First-principles data

According to r2SCAN, an Y_C center in 3C-CSi (space group F-43m) has a minimum Y–Si interatomic distance in charge state 0 of 2.45 Å and an off-centre displacement of the Y atom at charge 0 of 0.95 Å.